First-principles data

DFT-HSE06 predicts that a substitutional Rh impurity at the Ga site (Rh_Ga) in zinc-blende gallium monoarsenide (space group F-43m) (ground-state configuration in each charge state) (remark: the spin is unsure) has a (0/−) acceptor level above the valence band of 0.64 eV, a linear pressure coefficient of ε(0/-1) − E_VBM of 14 meV/GPa and a pressure dependence of the (0/-1) level depth below EC, d(EC − ET)/dP of 103 meV/GPa.

rev-vdW-DF2//r²SCAN+rVV10 gives the reaction GaCl3(g) → GaCl2* + Cl* (dissociative adsorption; GaCl2 goes to the As atom and Cl to the Al atom) at two bonded surface atoms (bare Al and bare As) on clean (110) surface of AlAs (1.36 nm² supercell) (remark: r2SCAN+rVV10 missed its lab check on barriers; other bonds change too; the saddle may be that of another motion) a barrier ΔE‡ to the back reaction of 0.21 eV.

r²SCAN+rVV10 predicts that an N atom (in C6H18N3Zr; bonded to 2 C and Zr; one of 2 alike) of the adsorbed product of the step O-H* + Zr(NMe2)4 → O-Zr(NMe2)3* + HNMe2 on α-Al2O3(0001) chlorinated to 5.1 terminal Cl and 5.1 bridging OH per nm² (adsorbed at an areal density of 0.73/nm²) (remark: the product may have lower forms) has a shortest N–C bond of 1.45 Å, a length of the longest nitrogen–carbon bond of 1.46 Å, a N-Zr bond distance of 2.01 Å and a vertical distance above the highest heavy atom of the adsorbate-free surface of 1.7 Å.

DFT-HSE06 predicts that a pair made of a substitutional C impurity at the N site and a substitutional Ge impurity at the Si site (C_N–Ge_Si) in beta-trisilicon tetranitride (ground-state configuration in each charge state) (remark: not checked against measurements) has a shift of the defect formation energy on -1.5% hydrostatic volume change, q = +1, Fermi level pinned at the valence band maximum of 120 meV, a shift of the defect formation energy on +1.5% hydrostatic volume change, q = +1, Fermi level pinned at the valence band maximum of -122 meV, a strain-induced shift in formation energy under -2% in-plane biaxial strain on (001), q = +1, EF = E_VBM of 597 meV, a strain-induced shift in formation energy under +2% in-plane biaxial strain on (001), q = +1, EF = E_VBM of -668 meV, a strain-induced shift in formation energy for the lowest-energy defect orientation, uniaxial stress along [100], -1% strain, q = +1, EF = E_VBM of 80 meV and a strain-induced shift in formation energy for the lowest-energy defect orientation, uniaxial stress along [100], +1% strain, q = +1, EF = E_VBM of -99 meV.

ωB97M-V//ωB97X-D3(BJ) predicts that the gas-phase reaction Hf(CH3)2Cp2 + Si(OH)3(Si(OH)3) → Hf(Si(OH)3)(CH3)2Cp + Si(OH)3(cyclo[CHCHCHCHCH]) (second reactant: a molecular model of an oxygen vacancy, which is an Si-Si bond; surface modeled: silica) (remark: another of the model's groups binds in the highest saddle, which may lie too low) has a quantum tunnelling correction factor at 100 °C from the Eckart model for the highest transition state of 1, a quantum tunnelling correction factor at 200 °C from the Eckart model for the highest transition state of 1, a quantum tunnelling correction factor at 300 °C from the Eckart model for the highest transition state of 1 and a quantum tunnelling correction factor at 400 °C from the Eckart model for the highest transition state of 1.

DFT (LDA) gives a bilayer of GaSe-type GaInS2 (S-In-Ga-S from the bottom) on GaSe in AbbA CaaC stacking (bottom-up stacking notation, uppercase anions, strained into a commensurate 1×1 cell) (remark: not checked against measurements) an absolute VBM position (referenced to the vacuum above) of -5.545 eV and an energy of the conduction band bottom with the top-side vacuum level set to zero of -4.356 eV.

r²SCAN-D4/SMD//B3LYP-D4 predicts that the aqueous cleavage of the In-O bond of In(OH)2(H2O)-OSi(OH)3 (a cluster model of a silicate of In) by HCl (3 further explicit waters, etchant at 1 mol/L, its parts already together, a path on which the metal first binds the new group) (remark: this method missed its lab check; includes the metal's uptake of water; the metal may hold too few waters; forms with a further bridge, which can be much lower, were left out) has a ΔGRC relative to isolated reactants (T = 25 °C) of -79.7 kJ mol⁻¹, a G(TS1) − G(separated reactants) for In–Cl formation at 25 °C of -59.2 kJ mol⁻¹, a G(first intermediate) − G(separated reactants) at 25 °C (intermediate with the bond intact and a new non-water group on the metal) of -92.4 kJ mol⁻¹, a Gibbs free energy of TS2 (2 H transfers) relative to the separated reactants at 25 °C of -78.9 kJ mol⁻¹, a ΔG(separated reactants → Int2) at 25 °C, with the bond still intact and a new ligand other than water on the metal of -81.7 kJ mol⁻¹ and a Gibbs free energy of TS3 (In-O bond cleavage) relative to the separated reactants at 25 °C of -66.5 kJ mol⁻¹.

r²SCAN molecular dynamics predicts that the recoil ejection of NH from the surface of AlN(10-10), with one OH on each top Al and one H on each top N (kick along the outward normal to the group NH as a whole, which has 3 N-Al bonds to the surface and whose N lies 2.25 Å below the highest atom, 0.93 nm² cell at 0 K, one trajectory after a recoil of 10.84 eV) has an instantaneous restoring force experienced by the NH moiety at time 4.67 fs of 6.12 eV/Å, an instantaneous restoring force experienced by the NH moiety at time 10.19 fs of 7.85 eV/Å, an instantaneous restoring force experienced by the NH moiety at time 17.66 fs of 4.26 eV/Å, an instantaneous restoring force experienced by the NH moiety at time 28.11 fs of 1.09 eV/Å, an instantaneous restoring force experienced by the NH moiety at time 42.34 fs of 0.92 eV/Å and an instantaneous restoring force experienced by the NH moiety at time 61.73 fs of 0.76 eV/Å.

DFT-r2SCAN gives Zr diffusing by the vacancy mechanism in tetragonal Nb4N3 (space group I4/mmm) (occupying the Nb lattice site, associated with a missing Nb atom) a Bader charge on Zr in the most stable configuration of 1.83 e, a magnetic moment of Zr in the lowest-energy state of 0 μB, a defect relaxation volume in the ground state of -0.6 Å^3 and a shortest Zr-N distance in the lowest-energy state of 2.22 Å.

ωB97X-D3(BJ) gives the transition state for the oxidative addition reaction RhCl3 + N2H4 → Rh(NH2)2Cl3 in the gas phase (spin multiplicity 1, reaction step 2/2) (remark: spin-contaminated) an imag. freq. (abs. value) of 484 cm-1, a Hirshfeld charge of the first reactant fragment of -0.44 e and a magnitude of the net spin population on the first reactant's atoms of 0.27.

HSE06-D3(BJ)//r²SCAN+rVV10 gives the etch step (*Si)2(*SiH)Si(OH) + H2O2(g) → (*Si)(*SiH)Si(OH)2 + *Si(OH) (H2O2 breaking the Si-Si back bond) on H-Si(100) surface (2×1, 1 H on each dimer atom) (1.18 nm² surface cell) (remark: its k-points omit Γ, so the gap may be too wide) a theoretical initial thin-slab band gap including surface states of 2.09 eV, a vacuum-aligned HOMO level of the starting slab of -5.39 eV, a vacuum-aligned LUMO level of the starting slab of -3.30 eV, a theoretical electronic gap of the thin product slab (surface states included, no gas-phase products present) of 2.29 eV, a slab HOMO energy vs. vacuum after reaction, with any gas-phase product removed of -5.41 eV and a lowest unoccupied orbital energy ε_LUMO of the slab relative to E_vac (post-step, any volatile product removed) of -3.12 eV.

DD-RSH-CAM predicts that Mn on Al's site in Al7BN8 (space group Cm) (an ordered alloy, on the 4b site with 4 N neighbours at a mean 1.90 Å) (remark: this method missed its lab check on levels) has a no-phonon line energy for electron trapping by the defect in charge state 0 of 3.63 eV, a relaxation energy for electron capture in charge state 0 of 0.92 eV, a ⟨ħω⟩ (e⁻ capture, initial q = 0) of 88 meV, a lower limit of the Huang-Rhys parameter for electron capture at q = 0 of 10.4, a classical barrier for electron capture by multiphonon emission at a center of charge 0 of 1.98 eV and a PL peak position for radiative electron capture by the 0 charge state of 2.71 eV.

DFT-r2SCAN gives an O atom (bonded to 4 In; 3.54 Å from the defect) at an O vacancy (charge +2; the missing O was bonded to 3 In; nearest metals In at 2.3 Å, In at 2.4 Å, In at 3.3 Å, In at 3.4 Å and In at 4.0 Å) in amorphous In2O3 (remark: such values missed their lab check; a learned potential made the glass; includes a lasting rearrangement of the glass) a ¹⁷O quadrupole coupling constant (C_Q) of 2.62 MHz and a ηQ of 0.40.

optB86b-vdW on r²SCAN geometries predicts that In diffusing by the vacancy mechanism in cubic hafnium(IV) carbide (HfC) (space group Fm-3m) (Hf sublattice, paired with V_Hf, rich limits at the elemental references or the onset of spontaneous vacancy formation, other compounds not considered) (remark: the same calculation in r2SCAN missed its lab check; a lower resting form isn't counted; a lower path may be missing; diffusion in real samples may be far faster) has an activation energy for diffusion including vacancy formation in the hafnium-rich limit of 11.64 eV and an activation energy for diffusion including vacancy formation in the carbon-rich limit of 10.22 eV.

DD-r²SCAN predicts that a pair made of a substitutional vanadium impurity at the Si site and the C vacancy in 4H-carborundum (on the C h site and the Si h site, net spin polarization 1 μB in the 0 charge state and 0 μB in the -1 charge state) (remark: the spin is unsure; a lower electronic state was found; such values missed their lab check) has a photoluminescence linewidth at 0 K for recombination of a conduction-band electron with the defect in charge state 0 of 0.45 eV.

DD-PBE0 on HSE06 geometries predicts that Ta on Hf's site next to interstitial H in HfZrO4 (space group Pc) (polar orthorhombic phase, Hf and Zr in alternate (001) planes, charge -1, spin 1/2, about C1 symmetry, nucleus: O with 1 Ta at 2.12 Å, 2 Zr at 2.19 to 2.23 Å and 1 Hf at 2.26 Å, 2.12 Å from the atom with the most spin) has an isotropic hyperfine parameter a for ¹⁷O of 0.61 MHz, a uniaxial hyperfine constant b of the oxygen-17 nucleus (A∥ = a + 2b) of -4.46 MHz, a ¹⁷O quadrupolar coupling constant CQ of 1.74 MHz and a ∫(ρ↑ − ρ↓) dV over the atom's Voronoi cell of 0.038 electrons.

optB88-vdW on rev-vdW-DF2 geometries gives an ordered monolayer of the phosphonic acid C12H27O3P (R-PO(OH)2 → RPO3H* + H*, R = dodecyl, H* on a surface anion) on bare (110)-oriented RuO2 surface (2.55 molecules/nm², 1 per cell) (remark: not checked against measurements; r2SCAN+rVV10's magnetism here may be an artefact; without spin, though the layer may be magnetic) a monolayer formation energy per molecule from the uncoated substrate and the vapor (negative values favorable) of -4.87 eV.

DD-RSH-CAM gives a substitutional Ir impurity at the Ga site (Ir_Ga) in tetragonal GaAlSb2 (space group P-4m2) (ordered phase of the alloy) a d_min(Ir–Sb), q = +1 of 2.54 Å, an Ir dopant offset from the lattice site at q = +1 of 0.04 Å, a d_min(Ir–Sb), q = 0 of 2.53 Å, an Ir dopant offset from the lattice site at q = 0 of 0.25 Å, a d_min(Ir–Sb), q = -1 of 2.53 Å and an Ir dopant offset from the lattice site at q = -1 of 0.19 Å.

DFT-r2SCAN gives a Ga atom (bonded to 5 O at 1.81 to 2.09 Å) in indium gallium oxide (amorphous, 1 In per 1 Ga) (sample 8, generated by quenching, no defect introduced) (remark: such values missed their lab check; a learned potential made the glass) a C_Q (e²qQ/h) of ⁷¹Ga of -15.3 MHz and a ηQ of 0.52.

DFT-r2SCAN gives the metal atom (of those within 4 Å) whose 1s level changes most at interstitial H (charge +1) in amorphous InGaZnO4 (cooled at 3 K/ps) (remark: such values missed their lab check, which had only other elements; a learned potential made the glass; some sites include a lasting rearrangement of the glass) a ¹¹⁵In NMR quadrupolar coupling magnitude abs(C_Q), averaged over 18 In sites of 255 MHz, a min. absolute ¹¹⁵In QCC (C_Q, 18 In sites) of 139 MHz, an unsigned quadrupolar coupling C_Q of the ¹¹⁵In nucleus, greatest value among 18 sites where the species is In of 359 MHz, a 1σ dispersion in the magnitude of C_Q (e²qQ/h) for ¹¹⁵In over 18 indium sites of 60 MHz, an average absolute ¹¹⁵In quadrupole coupling constant C_Q for the 9 sites where In is bonded to 5 O of 277 MHz and an average absolute ¹¹⁵In quadrupole coupling constant C_Q for the 9 sites where In is bonded to 6 O of 232 MHz.

DFT-HSE06 predicts that Be on Ga's site next to a vacancy of Ga in wurtzite GaN (space group P63mc) (net spin 2 μB at charge -2 and 1 μB at charge -3) (remark: the pair isn't bound at some charges; such values missed their lab check) has a reorganization energy in charge state -2, from the optimized geometry of charge state -3 of 0.54 eV, a S (q = -2, from the q = -3 geometry) of 13, an energy of the effective phonon mode at charge -2, 1D configuration coordinate for the -2/-3 transition of 36 meV, a reorganization energy in charge state -3, from the optimized geometry of charge state -2 of 0.64 eV, a S (q = -3, from the q = -2 geometry) of 14 and an energy of the effective phonon mode at charge -3, 1D configuration coordinate for the -2/-3 transition of 40 meV.

r²SCAN on HSE06 geometries gives a substitutional Cr impurity at the Ti site (Cr_Ti) in tetragonal strontium titanium trioxide (charge -1, spin 3/2, about C1 symmetry, nucleus: O with 2 Ti at 1.89 to 2.03 Å and 3 Sr at 2.71 to 2.78 Å, 4.31 Å from the atom with the most spin, mean of 2 alike) (remark: some of the distortion may be the host's own; its structure isn't quite that of the measured centre; in a test radical the isotropic part was over 25% off the all-electron value) an isotropic hyperfine parameter a for ¹⁷O of -0.11 MHz and a uniaxial hyperfine constant b of the oxygen-17 nucleus (A∥ = a + 2b) of -0.25 MHz.

rev-vdW-DF2 gives surface-bound NO on the (100) facet of iridium (surface cell area 1.19 nm²) an electron work function at a surface coverage of 0.8 nm⁻² of 5.89 eV, a mean net charge per adsorbate from Bader analysis, coverage 0.8 per nm² of -0.39 e, an electron work function at a surface coverage of 3.4 nm⁻² of 6.07 eV, a mean net charge per adsorbate from Bader analysis, coverage 3.4 per nm² of -0.38 e, an electron work function at a surface coverage of 5.0 nm⁻² of 6.20 eV and a mean net charge per adsorbate from Bader analysis, coverage 5.0 per nm² of -0.38 e.

r²SCAN+rVV10//rev-vdW-DF2 gives Al(N(CH3)2)3 adsorbed on Al-terminated θ-CuAl2(001) precovered with 3.3 (Cp) per nm² (surface cell area 1.83 nm²) (remark: the same calculation in rev-vdW-DF2 missed its lab check on clean surfaces) an adsorption energy E_ads (negative = bound) of -0.99 eV.